First-principles data

scalar-relativistic ωB97M-V predicts that the isolated neutral Xe–Pt diatomic system (lowest potential curve found, separated-atom asymptote set to zero) (remark: not checked against measurements; lacks spin-orbit coupling, which matters here) has an interaction energy (2 Å apart) of 2.422 eV, an interaction energy (2.2 Å apart) of 0.124 eV and an interaction energy (2.4 Å apart) of -0.535 eV.

r2SCAN ΔSCF on r2SCAN+rVV10 geometries gives a surface Ni atom (bonded to 6 Al and 3 Ni, and to S of the adsorbate; 0.1 Å below the adsorbate-free surface's top heavy atom; one of 2 alike) beside reacted COS (split into CO (on Ni) and S (on Al and Ni)) on clean (110)-oriented NiAl surface (adsorption density 1.08 nm⁻²) (remark: its lab check passed, but had no case like this; other products may be lower) a core-level Ni 2p3/2 binding energy (from the Fermi level, calibrated to one measured line) of 852.58 eV, a core-level Ni 2p3/2 binding-energy shift (relative to the substrate's own line) of -0.29 eV, an initial-state part of the Ni 2p3/2 shift (relative to the substrate's own line) of -0.31 eV and a final-state (screening) part of the Ni 2p3/2 shift (relative to the substrate's own line) of 0.02 eV.

r²SCAN gives interstitial H in non-crystalline In-Ga oxide of metal ratio In:Ga = 1:2 (-1 charge state, H–In and H–Ga bond lengths 1.77 and 1.94 Å, shortest H···O distance 2.34 Å) (remark: a learned potential made the glass; this method's wavenumbers just missed their lab check) a highest harmonic wavenumber of H of 1718 cm-1 and a Bader charge of H of -0.41 e.

PBEsol + Boltzmann transport with a constant relaxation time predicts that Ag$_{2}$SrGe$_{2}$ (I4/mmm) (r2SCAN-relaxed structure) (remark: the same calculation in r2SCAN missed its lab check on Hall coefficients for a constant mean free path; a component's sign depends on the scattering that is assumed) has an ordinary weak-field Hall coefficient at 295 K (negative if electron-like) (field along a) of -0.433 ×10⁻¹⁰ m³/C, an ordinary weak-field Hall coefficient at 295 K (negative if electron-like) (field along c) of -0.775 ×10⁻¹⁰ m³/C and an ordinary weak-field Hall coefficient at 295 K (negative if electron-like) (averaged over directions) of -0.547 ×10⁻¹⁰ m³/C.

r2SCAN on r2SCAN+rVV10 geometries gives a surface Si atom (bonded to Cl and 3 Si; 1.9 Å below the adsorbate-free surface's top heavy atom) beside reacted Zr(NMe2)4 (split into C6H18ClN3Zr (with Cl from the slab, with no bond to the surface) and C2H6N (on Si)) on Si(100)-(2×1), with one Cl on each dimer atom (coverage 0.85 per nm²) (remark: other products may be lower) a Bader charge of Si (ground state) of 0.74 e.

r²SCAN predicts that an O atom (bonded to 2 In and 1 Ga at 1.81 to 2.13 Å) in non-crystalline In–Ga–Zn oxide with [In]:[Ga]:[Zn] = 10:1:1 (quenched structure 1, no defects) (remark: such values missed their lab check; a learned potential made the glass) has a quadrupole coupling C_Q of ¹⁷O of 4.74 MHz and a field-gradient asymmetry η of 0.26.

r2SCAN+rVV10 predicts that HfCl$_{4}$/m-HfO$_{2}$(001) (clean surface) (undissociated, 0.95 molecules/nm²) (remark: partly dissociated, with a bond stretched by over 18%; the surface is metastable, as it has a lower form; a bond of the surface opens) has a shortest bond from adsorbate Cl to surface Hf of 2.57 Å, a shortest bond from adsorbate Hf to surface O of 1.98 Å and a largest change in Hf-Cl bond length on adsorption of 0.439 Å.

LDA gives polar orthorhombic (Pca21) ZrO$_{2}$ with La on 6.25% of the cation sites and compensating vacancies on 1.56% of the O sites ((001) film, ε$_{xx}$ = ε$_{yy}$ = +1%, single SQS cell (Zr$_{30}$La$_{2}$O$_{63}$)) (remark: not checked against measurements) a mean static permittivity (at fixed strain) of 26.6, a static permittivity normal to the film (at fixed strain) of 28.4, a mean optical permittivity of 5.45, a static permittivity along the long axis a (at fixed strain) of 22.8, a static permittivity along b (at fixed strain) of 28.5 and a static permittivity along the polar axis c (at fixed strain) of 28.4.

RPBE gives a 3-atom Pt cluster on Ru(0001) (unreacted with the surface) (remark: the same calculation in r2SCAN+rVV10 missed its lab check) an energy of the heaped or upright form less the flat-lying form of 1.57 eV.

r2SCAN+rVV10 predicts that one H2 molecule in amorphous Al3O3N (at one cell's lowest site, centred 2.54 Å from the nearest atom of the undisturbed glass, closest contact H to O 2.24 Å, at rest) (remark: a learned potential made the glass; for the intact gas, which may also react with the glass) has a harmonic wavenumber of the guest with the glass held still (highest mode) of 4290 cm-1, a harmonic wavenumber of the guest with the glass held still (2nd highest mode) of 650 cm-1, a harmonic wavenumber of the guest with the glass held still (3rd highest mode) of 550 cm-1, a harmonic wavenumber of the guest with the glass held still (4th highest mode) of 470 cm-1, a harmonic wavenumber of the guest with the glass held still (5th highest mode) of 370 cm-1 and a harmonic wavenumber of the guest with the glass held still (6th highest mode) of 320 cm-1.

PBEsol ΔSCF on r2SCAN+rVV10 geometries predicts that a surface Al atom (bonded to 6 Ru and 4 Al, and to Al of the adsorbate; 0.1 Å below the adsorbate-free surface's top heavy atom) beside intact adsorbed AlEt3 on bare RuAl(110) (coverage 1.00 per nm²) (remark: its lab check passed, but had no case like this) has a core-level Al 2p3/2 binding-energy shift (relative to the substrate's own line) of 0.16 eV.

scalar-relativistic CCSD(T) gives the isolated neutral Si–Pt diatomic system (CM-frame energies, classical scattering off the repulsive wall of the lowest electronic state found) (remark: not checked against measurements) a momentum-transfer cross section (at 100 eV) of 3.92 Å², a momentum-transfer cross section (at 300 eV) of 2.49 Å² and a momentum-transfer cross section (at 1000 eV) of 1.31 Å².